Simulation summary

compound  case  functional  remark  result
Al₃O₃N (amorphous)  reaction Al-O + NH3 → Al-NH2 + H-O of one molecule with one Al-O bond, at one 1.78 Å bond picked for a low transition state and for a low product, with the attacked Al bonded to 4 O and 1 N, and the leaving O to 3 Al at angles of 131° and 134° to the bond  transition-state theory on r2SCAN+rVV10  not checked against measurements; a learned potential made the glass; other bonds change too; the search is unsure in glasses with a metal; the attacked bond doesn't fully break; no tunnelling or back reaction  log10 per-bond rate (s⁻¹, equilibrated with 1 bar of gas, 400 °C) -4.2; log10 per-bond rate (s⁻¹, equilibrated with 1 bar of gas, 900 °C) -0.4
amorphous Al2SiO5  reaction Al-O + NH3 → Al-NH2 + H-O of one molecule with one Al-O bond, at one 1.7 Å bond picked for a low transition state, with the attacked Al bonded to 4 O, and the leaving O to 2 Al at an angle of 126° to the bond  transition-state theory on r2SCAN+rVV10  not checked against measurements; a learned potential made the glass; other bonds change too; may be several orders of magnitude too high; the search is unsure in glasses with a metal; the attacked bond doesn't fully break; no tunnelling or back reaction  log10 per-bond rate (s⁻¹, equilibrated with 1 bar of gas, 25 °C) 2.8
amorphous LaAlO3  reaction Al-O + CH3OH → Al-OCH3 + H-O of one molecule with one Al-O bond, at one 1.81 Å bond picked as typical, with the attacked Al bonded to 4 O, and the leaving O to 2 Al and 2 La at angles of 94°, 97° and 158° to the bond  transition-state theory on r2SCAN+rVV10  not checked against measurements; a learned potential made the glass; other bonds change too; the search is unsure in glasses with a metal; rough, as the saddle's unstable mode wasn't resolved; the attacked bond doesn't fully break; no tunnelling or back reaction  log10 per-bond rate (s⁻¹, equilibrated with 1 bar of gas, 400 °C) -19.9; log10 per-bond rate (s⁻¹, equilibrated with 1 bar of gas, 900 °C) -10.2
densified amorphous SiO₂ network  reaction Si-O + NH3 → Si-NH2 + H-O of one molecule with one Si-O bond, at one 1.62 Å bond picked as typical, with the attacked Si bonded to 4 O, and the leaving O to 2 Si at an angle of 137° to the bond  transition-state theory on r2SCAN+rVV10  not checked against measurements; the glass is a bond-switching model; other bonds change too; may be several orders of magnitude too high; the attacked bond doesn't fully break; no tunnelling or back reaction  log10 per-bond rate (s⁻¹, equilibrated with 1 bar of gas, 25 °C) -34.3